Calculated properties

LaPtInSi2 (lanthanum platinum indium silicide) in Pmm2, point defect Ge_{Si} (site 3 of 4), 25% Ge substitution by rev-vdW-DF2 => density of states within about 0.4 eV of the Fermi energy 0.352 states/eV per atom